compound & space group & case & functional & remark & result \\
\hline
Hf3Zr2S6Te4 & Cm, no. 8 & 2D form, 2L & HSE06+D3(BJ) & - & average DOS within approximately ±0.2 eV of the Fermi level 0.102 states/eV per atom \\
SrMgCu2Zn2 & P-3m1, no. 164 & (11-20)-oriented surface, t_film = 4.3 Å & TM & doubtful & average DOS within approximately ±0.2 eV of the Fermi level 0.704 states/eV per atom \\
ordered TaW0.8Mo0.2 & P4/mmm, no. 123 & (101)-oriented surface, t_film = 12.6 Å & r2SCAN+SOC & - & average DOS within approximately ±0.2 eV of the Fermi level 0.682 states/eV per atom \\
La2GaAl2Ge & P-6m2, no. 187 & - & PBEsol & - & average DOS within approximately ±0.2 eV of the Fermi level 0.446 states/eV per atom; Voigt–Reuss–Hill shear modulus 55.67 GPa; aggregate Young's modulus Y (VRH) 133.7 GPa; second-order elastic constant C11 162.8 GPa; second-order elastic constant C12 46.76 GPa; second-order elastic constant C13 42.77 GPa \\
Ir3PtAl4 & P4/mmm, no. 123 & (110)-oriented surface, t_film = 10.3 Å & r2SCAN+SOC & - & average DOS within approximately ±0.2 eV of the Fermi level 0.400 states/eV per atom \\
FeIr2Rh & I4/mmm, no. 139 & (100)-oriented surface, t_film = 7.6 Å & r2SCAN & - & average DOS within approximately ±0.2 eV of the Fermi level 0.958 states/eV per atom; electron spin polarization in an energy window around EF -10.41 %; largest local magnetic moment (spin contribution) 3.374 Bohr magnetons \\
wolfram (W) & Pm-3n, no. 223 & (311)-oriented surface, t_film = 5.9 Å & HSE06 & - & average DOS within approximately ±0.2 eV of the Fermi level 0.641 states/eV per atom \\
iridium diboride (IrB2) & Pmmn, no. 59 & (100)-oriented surface, t_film = 4.7 Å & PBEsol & - & average DOS within approximately ±0.2 eV of the Fermi level 0.364 states/eV per atom \\